Simulation summary

We ran TASK on a V_O–F complex near the interface of Al2O3 with As-terminated In0.5Ga0.5As(001) (1.8 Å into the amorphous Al2O3 from interface 1, the upper As-terminated (001) face of In0.5Ga0.5As against Al2O3) (remark: one site in one model; the same calculation in HSE06 missed its lab check) and found that its E(+1/-1) − EV, with EV of In0.5Ga0.5As is 0.50 eV.

We ran hybrid DFT (HSE06) on P-vacancy defect near the interface of a pseudomorphically strained In0.5Ga0.5As epilayer on InP(001) (2.3 Å into the InP from interface 1, at a site bonded to 4 In) (remark: one site in one model; a metastable level; this method missed its lab check) and found that its E(0/-1) − EV, with EV of In0.5Ga0.5As is 0.51 eV, its (0/-1) charge transition level below the CBM of In0.5Ga0.5As is 0.01 eV, its E(0/-1) − EV, with EV of InP is 0.97 eV and its (0/-1) charge transition level below the CBM of InP is 0.35 eV.